DFT results

At the PBE+D3(BJ) level, NbSn2S6 (P-3m1) shows a DOS near EF (about ±0.2 eV) of 0.267 states/eV per atom.